Y_Mo with an adjacent Te vacancy in freestanding single-layer 2H-MoTe2 was studied in dielectric-dependent range-separated hybrid r2SCAN (remark: such values missed their lab check), where its trap level E_t − E_v (-1/-2) equals 1.64 eV, its trap depth E_c − E_t (-1/-2) equals 0.27 eV and its charge-state transition energy E(-1/-2) on the absolute vacuum scale equals -3.76 eV.
CoCp(CO)2 adsorbed on bare InP(110) (molecular adsorption, coverage 0.68 nm⁻²) was studied in r2SCAN+rVV10, where its d_min(Co_ads-In_surf) equals 2.92 Å and its maximum adsorption-induced Co–C bond length change equals 0.023 Å.
Within r2SCAN+rVV10, the (100) face of cubic TaN carrying 20.8 adsorbed hydrogen atoms per nm², with no adsorbates beforehand (A = 0.77 nm² per surface cell) (remark: a rebuilt layer, which a real surface needn't reach; r2SCAN+rVV10's magnetism here may be an artefact; the slab may be too thin; the starting surface has a lower form) is found to have a work function Φ of 4.33 eV and a change in surface work function compared with the surface before modification of 1.21 eV.
a regular Si-O bond near the interface of SiO2 on relaxed Si0.25Ge0.75(001) (2.1 Å into the amorphous SiO2 from interface 1, total charge 0, reaction: among the atoms of Si-O + H2, a step that breaks Si-O and H-H and forms Si-H and O-H) was studied in r2SCAN+rVV10 (remark: one path at one site in one model; a more direct path may be much lower; not checked against measurements), where its activation barrier in the forward direction equals 3.06 eV and its barrier height for the reverse reaction equals 1.15 eV.